First-principles data

GAM gives BiTi₂Sb₃ (space group Fmm2) (+1% equibiaxial strain in (001), other strain components zero) a DOS near E_F (about ±0.2 eV) of 0.475 states/eV per atom, an energy difference ΔE with respect to the unstrained lattice of 1.393 meV/atom and an average in-plane stress (tensile positive) of 1.757 GPa.

In experiments on unstrained Ni3Fe (Pm-3m), the ordered moment is 3 μB (for Fe, ordered alloy, approximate value, neutron scattering). DFT (r2SCAN) predicts that L12 Ni3Fe (space group Pm-3m) (+4.5% biaxial strain in the (111) plane) has a DOS near E_F (about ±0.2 eV) of 0.589 states/eV per atom, a spin polarization near the Fermi level of -56.20 %, a highest spin moment of any atom of 3.248 μB, an energy difference ΔE with respect to the unstrained lattice of 53.83 meV/atom and an average in-plane stress (tensile positive) of 15.80 GPa.

SCAN gives RhV (space group P4/mmm) (under 9 GPa) a DOS near E_F (about ±0.2 eV) of 0.975 states/eV per atom and a ⟨v_F⟩ of 4.735 10⁵ m/s.

hybrid DFT (HSE06) predicts that tetragonal RuTa (under 8 GPa) has a DOS near E_F (about ±0.2 eV) of 0.638 states/eV per atom and a ⟨v_F⟩ of 7.891 10⁵ m/s.

hybrid DFT (HSE06) gives CrTiP (space group P6̄2m) (+2.4% equibiaxial strain in (0001), other strain components zero) a DOS near E_F (about ±0.2 eV) of 0.299 states/eV per atom, an energy difference ΔE with respect to the unstrained lattice of 24.18 meV/atom and an average in-plane stress (tensile positive) of 12.20 GPa.

DFT-PBEsol predicts that CN (space group F4̄3m) has a DOS near E_F (about ±0.2 eV) of 0.548 states/eV per atom, a ⟨v_F⟩ of 6.500 10⁵ m/s and a relative total energy (Pnnm phase taken as zero) of 1895 meV/atom.

DFT (r2SCAN) gives HfZr₄SiN₂ (space group P6̄m2) (at the lattice parameters of Ti₄HfSiN₂) a DOS near E_F (about ±0.2 eV) of 0.442 states/eV per atom, a shear modulus (VRH average) of 107.2 GPa, an E_Hill of 287.9 GPa, a C11 of 431.6 GPa, a C12 of 253.9 GPa and a C13 of 225.3 GPa.

revTPSS predicts that Ni3Au2Zn3 (space group P-4m2) (+1.5% uniaxial strain along [001], other dimensions held) has a DOS near E_F (about ±0.2 eV) of 0.393 states/eV per atom, an energy difference ΔE with respect to the unstrained lattice of -0.846 meV/atom and a uniaxial tensile stress (negative in compression) of 3.337 GPa.

DFT (r2SCAN) predicts that BaPd2Ga (space group Pmmn) has a DOS near E_F (about ±0.2 eV) of 0.343 states/eV per atom.

r2SCAN+SOC gives RhHf (space group Pm-3m) a DOS near E_F (about ±0.2 eV) of 0.865 states/eV per atom.

DFT (r2SCAN) predicts that ZnCo₂W (space group P4/mmm) ((001) plane strained biaxially by -0.8%) has a DOS near E_F (about ±0.2 eV) of 0.624 states/eV per atom, a ⟨v_F⟩ of 4.568 10⁵ m/s, an energy difference ΔE with respect to the unstrained lattice of 1.480 meV/atom and an average in-plane stress (tensile positive) of -2.359 GPa.

DFT (r2SCAN) predicts that Pt₆CrV (space group P6̄m2) (remark: doubtful: two programs disagree under PBEsol) has a DOS near E_F (about ±0.2 eV) of 1.157 states/eV per atom, a spin polarization near the Fermi level of 50.16 % and a highest spin moment of any atom of 3.222 μB.